the scandium palladium germanide ScPd2Ge (space group Pnma) was studied in DFT (r2SCAN), where its ρ equals 8.19 g/cm³, its cohesive energy equals 4.87 eV/atom and its DOS(EF) equals 0.37 per eV per atom.
NbFe4Al5 intermetallic (space group C2/m) was studied in DFT (PBEsol), where its ρ equals 5.99 g/cm³ and its DOS(EF) equals 0.04 per eV per atom.
Within DFT (r2SCAN), YPt2Ga2 intermetallic (space group P4/nmm) is found to have a ρ of 11.26 g/cm³, a cohesive energy of 5.28 eV/atom and a DOS(EF) of 0.48 per eV per atom.
ZrMnRh2 (space group Fm-3m) was studied in DFT (r2SCAN), where its ρ equals 9.20 g/cm³, its formation energy ΔEcp relative to the most competing phases equals -79 meV per atom, its cohesive energy equals 5.72 eV/atom and its DOS(EF) equals 0.29 per eV per atom.